Calculated properties

crystal & symmetry & system & theory & remark & surface energy [J/m2] \\
\hline
Sc6Sb3AsSe2(0 1 0) surface & C2/m & d_slab = 11.8 Å & GGA-PBEsol & - & 1.02 \\
Sc4SiTe3(1 0 0) surface & I4/mmm & d_slab = 11.4 Å & MACE-MPA-0 (machine-learned potential) & - & 0.38 \\
Ti2Co3Al & Cmmm & (100) surface, 8.2 Å film & N12 & doubtful: it includes the strain energy of another functional's geometry & 2.20 \\
CrRu3 & Pmmn & (001) surface, 4.6 Å film & HSE06 & doubtful: it includes the strain energy of another functional's geometry & 2.84 \\